Q: What does hybrid DFT (HSE06) give for S on O's site in wurtzite BeO (P63mc)?
A: The shortest S–Be bond length, q = 0 is 1.91 Å, the displacement of S from the lattice site in charge state 0 is 0.02 Å, the shortest S–Be bond length, q = -2 is 1.91 Å and the displacement of S from the lattice site in charge state -2 is 0.10 Å.